First-principles data

Compound & Symmetry & Functional & Result \\
\hline
Sc2ZrAs3 & Pnma & DFT-r2SCAN & V/N 20.4 Å3/atom \\
CrMnZn2 & Pm & DFT-r2SCAN & V/N 14.1 Å3/atom \\
Nb2Zn3Ga3 & Pmmm & DFT-r2SCAN & G-modulus 80.5 GPa; Young's modulus 202 GPa; Poisson's ratio 0.26; calculated density 8.12 g/cc; modulus of hydrostatic compression 138 GPa; universal anisotropy 0.02 \\
ErCo2Si2 & I4/mmm & DFT-r2SCAN & imaginary part of the dielectric constant due to interband transitions at 3 eV 12; imaginary part of the dielectric constant due to interband transitions at 5 eV 7.0 \\
Ca3Cu6Ga5 & Immm & DFT-r2SCAN & imaginary part of the dielectric constant due to interband transitions at 0.5 eV 107; imaginary part of the dielectric constant due to interband transitions at 0.75 eV 64; imaginary part of the dielectric constant due to interband transitions at 1 eV 44; imaginary part of the dielectric constant due to interband transitions at 1.25 eV 31; imaginary part of the dielectric constant due to interband transitions at 1.5 eV 20; imaginary part of the dielectric constant due to interband transitions at 2 eV 14 \\
NiRuSe4 & P2_1/c & DFT-r2SCAN & electric field gradient V_zz at Ni -1.75 ×10²¹ V/m²; Ni quadrupolar asymmetry parameter η_Q 0.81; absolute value of eQV_zz/h at the nickel nucleus 6.84 MHz; highest-frequency Ni NQR line 3.77 MHz; electric field gradient V_zz at Ru -4.30 ×10²¹ V/m²; Ru quadrupolar asymmetry parameter η_Q 0.28 \\
La2Mg3Al & R-3m & DFT-r2SCAN & Mg–Mg nearest-neighbor distance 2.99 Å; first-neighbor distance r(Mg–Al) 3.09 Å; first-neighbor distance r(La–Al) 3.49 Å \\
Sr2Ir2GaSn3 & Cm & DFT-r2SCAN & single-crystal elastic constant C11 78.3 GPa; single-crystal elastic constant C12 43.2 GPa; single-crystal elastic constant C13 39.5 GPa; single-crystal elastic constant C22 141 GPa; single-crystal elastic constant C23 75.2 GPa; single-crystal elastic constant C33 112 GPa \\
CeFeSiN & P4/nmm & DFT-r2SCAN & interband ε_2 averaged over 800–2500 nm 17 \\
Sc3Ru4In & R-3m & DFT-r2SCAN & Bader volume averaged over Sc sites 9.9 Å^3; Bader volume averaged over Ru sites 21.2 Å^3; Bader volume averaged over In sites 16.0 Å^3 \\
Ca2NiRh4As3 & P-4m2 & r²SCAN with spin–orbit coupling & magnetic anisotropy constant K -0.34 MJ/m³; MCA energy -0.36 meV per magnetic atom; μ₀M_spin 0.07 T \\
Ta2W3Mo4 & P-3m1 & DFT-r2SCAN & bulk elastic modulus 276 GPa \\